Simulation summary

Compound, System, Functional, Remark, Energy relative to Ab Ba stacking [meV per unit cell]
antiparallel bilayer of BN midway between Ab Ba and Ab Cb stacking, "atomic planes listed from the bottom, A/B/C for anions and a/b/c for cations", HSE06-D3(BJ) on r²SCAN+rVV10 geometries, "not checked against measurements; sensitive to the layer spacing, which this method didn't relax", 5.67